[r²SCAN] BiAlO4 in I41md: shear modulus = 89 GPa, Young's modulus E = 230 GPa